Hf2ZrTaFe8 (P3m1) was studied in r2SCAN, where its Hf 5d contribution to N(EF) in states per eV per Hf atom equals 0.48, its Zr 4d contribution to N(EF) in states per eV per Zr atom equals 0.54, its Ta 5d contribution to N(EF) in states per eV per Ta atom equals 0.85 and its Fe 3d contribution to N(EF) in states per eV per Fe atom equals 0.44.

SmSbO4 (P21/c) was studied in r²SCAN shifted to the HSE06 gap, where its long-wavelength refractive index equals 1.96, its electronic part of the relative permittivity (εel) equals 3.83, its index of refraction at 589 nm equals 1.99, its long-wavelength birefringence equals 0.045, its refractive-index anisotropy at 589 nm equals 0.046 and its Abbe number equals 39.

ZnTiO3 (R-3c) was studied in GW (G0W0 from r²SCAN), where its computed direct band gap equals 4.20 eV, its Z(VBM) equals 0.74, its CBM quasiparticle weight Z equals 0.73, its computed band gap including spin-orbit coupling equals 4.14 eV and its computed Eg^dir (with SOC) equals 4.20 eV. In experiments on ZnTiO3 (R-3), the band gap is 3.1 eV.

AuCrSe2 (R-3m) was studied in r2SCAN, where its average spin moment ms per Cr site including the moments it induces equals 3 μB.

monoclinic Ca3Sm2PuN6 (No. 12) was studied in r2SCAN, where its VB effective density of states at 300 K equals 4e+19 cm⁻³, its spacing between the uppermost valence band and the next one of like spin equals 0.74 eV and its absolute VBM↑–VBM↓ separation equals 0.97 eV.

Within r2SCAN, Y2Au6In (C2/m) is found to have an electronic density of states N(EF) with SO coupling of 0.34 per eV per atom.

Within r²SCAN+rVV10, CsLuZnS3 (Cmcm) is found to have a size of the Lu NMR quadrupolar coupling CQ of 731 MHz, a highest-frequency Lu NQR line of 154 MHz, a principal EFG component Vzz at the Zn site of -4.45 ×10²¹ V/m², an EFG asymmetry parameter η at the Zn site of 0.06, a size of the Zn NMR quadrupolar coupling CQ of 13.1 MHz and a highest-frequency Zn NQR line of 3.93 MHz.

Within r2SCAN, cubic TiWMoMn (No. 216) is found to have a magnetisation μ0M of 0.14 T and a spin polarization ratio at the Fermi level of -61 %.

The 121Sb Mössbauer resonance in rhombohedral LaZnSbO (No. 166) was studied in r2SCAN, where its Sb Mössbauer shift δ (w.r.t. InSb) equals 1.47 mm/s, its eQV_zz(Sb) equals -1.74 mm/s, its principal EFG component Vzz at the Sb site equals 3.98 ×10²¹ V/m² and its EFG asymmetry parameter η at the Sb site equals 0.00.

orthorhombic MgInGa6 (No. 25) was studied in r2SCAN, where its Ga 4p electron count per atom (filled states) equals 2.1 and its occupied Ga 4p band center relative to the Fermi level equals -3.92 eV.

Within r2SCAN, orthorhombic Cu3Ag (No. 47) is found to have a spectral reflectance R(λ) at 450 nm of 58 %, a spectral reflectance R(λ) at 550 nm of 68 %, a spectral reflectance R(λ) at 633 nm of 76 % and a spectral reflectance R(λ) at 650 nm of 79 %.

Within r2SCAN, hexagonal MnFeSi (No. 189) is found to have a bulk modulus B of 170 GPa.

rhombohedral Na2HfTe3O12 (No. 166) was studied in r2SCAN, where its O 2p electron count per atom (filled states) equals 5.0 and its centre of gravity of the occupied O 2p states with respect to the top of the valence band equals -2.21 eV.

rhombohedral GST-427 was studied in r²SCAN+rVV10, where its ⟨q_Bader⟩(Ge) equals 0.43 e, its ⟨q_Bader⟩(Sb) equals 0.59 e and its ⟨q_Bader⟩(Te) equals -0.41 e.

tetragonal CaMg2Pd3 (No. 123) was studied in r2SCAN, where its plasma frequency ωp equals 6.04 eV, its rms Fermi velocity ⟨v_F²⟩^(1/2) equals 8.28 ×10⁵ m/s, its resistivity–mean free path product (ρλ) equals 11.7 ×10⁻¹⁶ Ω m², its smallest intraband plasma frequency equals 5.89 eV, its ωp,max equals 6.12 eV and its ρ × λ (best axis) equals 11.0 ×10⁻¹⁶ Ω m².

cubic Nb15Ru (No. 221) was studied in r2SCAN, where its ⟨q_Bader⟩(Nb) equals 0.10 e and its ⟨q_Bader⟩(Ru) equals -1.45 e.